{"compound": "rhombohedral MgTiO₃(101̄4)/rhombohedral GeTe(112̄0) heterointerface", "method": "r2SCAN+rVV10 with HSE06 band edges", "valence offset (film less substrate) [eV]": -3.77, "conduction offset (film less substrate) [eV]": 0.787}
{"compound": "cubic Si(111)/fluorite ThO₂(111) heterointerface, lattice match 3", "method": "r2SCAN+rVV10 with HSE06 band edges", "valence offset (film less substrate) [eV]": 3.18, "conduction offset (film less substrate) [eV]": -1.74}
{"compound": "P63/mmc MoS2(0001) on Immm K2PtS2(011)", "method": "r2SCAN+rVV10 with HSE06 band edges", "valence offset (film less substrate) [eV]": -0.447, "conduction offset (film less substrate) [eV]": -1.41}
{"compound": "rhombohedral LaCuO₂(011̄2)/tetragonal BaZrN₂(001) heterointerface", "method": "r2SCAN+rVV10 with HSE06 band edges", "valence offset (film less substrate) [eV]": -1.71, "conduction offset (film less substrate) [eV]": 0.124}